r2SCAN+rVV10 with HSE06 band edges run on film of MnSe(100) on CdP₂(100) finished: valence offset (film less substrate) = 0.24 eV, conduction offset (film less substrate) = 0.32 eV
r2SCAN+rVV10 with HSE06 band edges run on Pnma Sb2Se3(100) on P-4m2 Si3Ge(110) [diamond structure (100)] finished: valence offset (film less substrate) = -0.39 eV, conduction offset (film less substrate) = 0.13 eV
r2SCAN+rVV10 with HSE06 band edges run on Pnma Ca2Si(011) on Cmcm Gd3NbO7(100) (remark: 4f levels left out) finished: valence offset (film less substrate) = 3.09 eV, conduction offset (film less substrate) = -0.49 eV
r2SCAN+rVV10 with HSE06 band edges run on F-43m ZnTe(110) on P42/mnm CoF2(110) finished: valence offset (film less substrate) = 2.23 eV, conduction offset (film less substrate) = -0.71 eV